{"formula": "SrRhC2", "sg": "P41", "xc": "DFT-r2SCAN", "smallest carbon–carbon separation d_min [angstrom]": 1.34, "shortest Rh–C distance [angstrom]": 2.01, "shortest Sr–C distance [angstrom]": 2.83}